tin at the coincidence-lattice interface of molybdenum (110) with the (0001) face of β-phase Si3N4 (1.05 nm² of interface per solute atom, surface cell ratio 15:2, relative rotation 19.5°, residual Si3N4 strain 3.6% / 1.5%) was studied in r2SCAN (remark: not checked against measurements; an idealized interface, with no sites tried inside the Si3N4; the fracture surfaces are metastable; the parted face has a broken bond, near which the guest sits; includes a transfer of charge that parted faces wouldn't have), where its surface segregation energy, substitutional solute in bulk Mo to the Si3N4 fracture surface, negative if bound equals -2.53 eV.

Co at the Mo(110)/TiN(111) coincidence interface with N-terminated TiN (0.98 nm² of interface per solute atom, surface cell ratio 14:13, relative rotation 0.8°, residual TiN strain 0.2% / -2.7%) was studied in r2SCAN (remark: not checked against measurements; an idealized interface, with no sites tried inside the TiN; the fracture surfaces are metastable), where its surface segregation energy, substitutional solute in bulk Mo to the Mo fracture surface, negative if bound equals -0.95 eV.